First-principles data

rev-vdW-DF2 run on *CH3O → *HCHO + *H over Ir(100) (remark: this method missed its lab check) finished: energy barrier for the surface reaction from the adsorbed initial state = 0.59 eV
optB88-vdW//rev-vdW-DF2 run on the reaction CHCCHCH(O)CC* → CHCCHCHO* + C2* on Rh(100) (remark: the same calculation in rev-vdW-DF2 missed its lab check; the saddle has no imaginary mode on a rigid slab) finished: energy barrier for the surface reaction from the adsorbed initial state = 0.89 eV
r2SCAN+rVV10//rev-vdW-DF2 run on Ru(CO)5* → Ru(CO)4* + CO* on Ru(0001) precovered with 10.1 O atoms/nm², 1.59 nm² surface supercell (remark: the same calculation in rev-vdW-DF2 missed its lab check on clean surfaces' barriers; an adsorbed state may be short-lived; the top lies below the separated reactants or products) finished: energy barrier for the surface reaction from the adsorbed initial state = -0.06 eV
RPBE//rev-vdW-DF2 run on reaction Mo(PhMe)2* → Mo(cyclo[C(CH2)CHCHCHCHCH])(PhMe)* + H* on Mo(110) precovered with 1.1 PhMe per nm², 1.75 nm² surface supercell (remark: the barrier may be far too high, as the path may not begin at the reactant's lowest pose; the reactant is unbound in this method, so this means little) finished: energy barrier for the surface reaction from the adsorbed initial state = 0.55 eV